Computed values

When a neutral Zr-on-Nb antisite defect (Zr$_\text{Nb}$) in Zr$_4$NbN$_4$ [I4/m, #87] (36-atom supercell) is calculated with DFT (r2SCAN), the mean outward shift of the defect site's first shell of neighbours is 0.020 Å and the largest shift of a host atom is 0.027 Å.

When In-site Sn (Sn$_\text{In}$) in Pd$_2$InO$_4$ [C2/c, #15] (sublattice concentration 1/4) is calculated with HSEsol, the density of states within about 0.4 eV of the Fermi level is 0.128 states/eV per atom.

When Te-site Br (Br$_\text{Te}$) (site 3 of 3) in Sc$_5$GeTe$_5$ [P$\bar{1}$, #2] (sublattice concentration 1/15) is calculated with HSEsol, the density of states within about 0.4 eV of the Fermi level is 0.293 states/eV per atom.

When a (100) film of CaPdNiP$_2$ (about 8 Å thick, with lanthanum in place of the outermost calcium) is calculated with DFT-PBEsol, the work function is 3.65 eV.

We ran PET-MAD-S 1.6 (machine-learned potential) on BaSrCa2Te8 [P422] and found that its volume is 34.3 Å³/atom.

When C-site Cl (Cl$_\text{C}$) in Ti$_2$GaC MAX phase [P6$_3$/mmc, #194] (sublattice concentration 1/8) is calculated with r2SCAN+SOC, the density of states within about 0.4 eV of the Fermi level is 0.413 states/eV per atom.

We ran DFT-PBEsol on the (10$\bar{1}$0) surface plane of ScRuIn [P$\bar{6}$2m, #189] (4.4 Å slab) and found that its work function is 3.98 eV.

We ran DFT-PBEsol on a (110) film of NbMo (about 9 Å thick, with titanium in place of the outermost niobium) (remark: doubtful) and found that its density of states within about 0.2 eV of the Fermi level is 1.207 states/eV per atom.

We ran DFT-PBEsol on the (100) surface plane of InAu$_7$Ge$_2$ [I4/mmm, #139] (8.7 Å slab) and found that its density of states within about 0.2 eV of the Fermi level is 0.305 states/eV per atom.

When a neutral P monovacancy (V$_\text{P}$) in BaScP$_2$O$_8$ [P$\bar{3}$m1, #164] (36-atom supercell) is calculated with TM, the density of states within about 0.4 eV of the Fermi level is 0.561 states/eV per atom.

We ran DFT-PBEsol on WPt3 [P63/mmc] and found that its density of states within about 0.4 eV of the Fermi level is 0.619 states/eV per atom.

We ran MS0 on a sheet of LaTe$_2$S [Cmcm, #63] (2-layer stack) (remark: doubtful) and found that its work function is 4.86 eV.